Computed values

Q: What does HSE06+D3(BJ) give for a free-standing 2D crystal of h-W2N3 (number of layers: 1)?
A: The work function is 7.5 eV.

Task: estimate the r2SCAN+rVV10 result for TiMnF6(001) surface (Fm-3m, cubic) (11.9-Å-thick slab).
Answer: electron affinity 5.0 eV

Q: What does DFT-PBEsol give for AgCuMg2K2Se4 (P-1, triclinic)?
A: The mean electron effective mass is 0.35 electron masses.

Task: estimate the rev-vdW-DF2 result for Tl5InS4 (C2/m).
Answer: volume 28 Å³ per atom

Q: What does rev-vdW-DF2 give for the neutral point defect H_i in Hf2Sc7 (P-31m, trigonal) (27 atoms/cell)?
A: The density of states within about 0.4 eV of the Fermi level is 1.535 states/eV per atom.

Task: estimate the r2SCAN+rVV10 result for the point defect Mn_V in VOF2 (Pnn2, orthorhombic) (1 out of 8).
Answer: net spin moment of the cell 10 μB and largest spin moment on one atom 3.351 μB

Q: What does PET-OMAD-S (machine-learned potential) give for HgSnS2(11-20) surface (R-3m, rhombohedral) (3.6-Å-thick slab)?
A: The surface energy is 0.2 J/m².

Q: What does DFT-PBEsol give for the point defect Zn_Ag (3-fold site) in Ag4TeO4S (P213, cubic) (1 out of 16)?
A: The substitution energy is -0.5 eV.

Q: What does MACE-MPA-0 (machine-learned potential) give for In2AlAs3 (Cmc21)?
A: The volume is 27 Å³ per atom.

Q: What does TM give for a neutral Ti-on-Ge antisite (next to 2 Ge and 8 Mo) in Ti2Mo8Ge3Si3 (P1) (32-atom cell, from the pure elements) (remark: doubtful: it includes the strain energy of another functional's geometry)?
A: The formation energy is 1.2 eV.

Task: estimate the r2SCAN+SOC result for Ag3Au2La4 (P-3m1, trigonal).
Answer: computed band gap 0.0 eV

Task: estimate the DFT-r2SCAN result for the point defect Na_Sr in Pd2LaSrAs2 (P-3m1, trigonal) (1 out of 4).
Answer: lattice constant a 4.317 Å, lattice constant c 8.526 Å, mean distance from the doped site to its 12 nearest neighbours 3.317 Å and change in volume per atom -0.679 %

Task: estimate the EAM (force field) result for Al4Pt7Pd5 (Amm2, orthorhombic) (remark: doubtful).
Answer: shear modulus (Hill average) 58.13 GPa, Young's modulus (Hill average) 160.5 GPa, highest zone-centre vibration of the computed cell 302.3 cm⁻¹, energy of mixing from Pt3Al and Pd3Al in the P4/mbm structure 20.31 meV/atom, Poisson's ratio (Hill average) 0.380 and longitudinal speed of sound in a polycrystal 4.645 km/s

Task: estimate the r2SCAN+rVV10 result for the point defect Zn_Pt in Cu2PtFe (I-4m2, tetragonal) (1 out of 8) (remark: doubtful: it includes the strain energy of another functional's geometry).
Answer: substitution energy 1.0 eV

Q: What does optB86b-vdW give for Hf3WPd4Si4 (Pm) (remark: doubtful: it includes the strain energy of another functional's geometry)?
A: The formation energy is -0.8 eV per atom.

Q: What does DFT-r2SCAN give for NiCo3Si8 (C2/m, monoclinic)?
A: The density of states within about 0.4 eV of the Fermi level is 0.255 states/eV per atom.

Task: estimate the HSE12s result for La8Bi4SbTe3 (R-3m).
Answer: density of states within about 0.4 eV of the Fermi level 0.329 states/eV per atom

Q: What does DFT-HSE06 give for the neutral point defect Cu_Ge (4-fold site) in SnCu4Ba2Ge3 (P-4m2, tetragonal) (30 atoms/cell)?
A: The density of states within about 0.4 eV of the Fermi level is 0.407 states/eV per atom.

Q: What does PBEsol+DMFT give for a neutral Ni vacancy in CaNi3O4 (Pm-3n) (32-atom cell)?
A: The largest lasting moment of a d shell in the paramagnet is 1.693 μB and the largest instantaneous moment of a d shell is 1.806 μB.

Q: What does DFT-r2SCAN give for the neutral point defect Se_Sn in a sheet of SnPdSe4 (36 atoms/cell)?
A: The electron affinity is 5.2 eV.

Q: What does PET-OMat-S (machine-learned potential) give for Sn2Pb3S5(100) surface (C2/m, monoclinic) (10.6-Å-thick slab)?
A: The surface energy is 0.4 J/m².

Task: estimate the SevenNet-l3i5 (machine-learned potential) result for Pb2Mg2TeSSe2 (P-1, triclinic).
Answer: bulk modulus 45 GPa

Q: What does WC give for the point defect La_Sr (10-fold site) in AlSr3O4F (I4/mcm, tetragonal) (1 out of 12) (remark: doubtful: the moment doesn't fit the electron count, so bands are partly filled on this k-mesh)?
A: The net spin moment of the cell is 0.887 μB and the largest spin moment on one atom is 0.258 μB.

Q: What does DFT-HSE06 give for the point defect Cr_Al in D0c AlPt3 (1 out of 8)?
A: The substitution energy is 2.3 eV.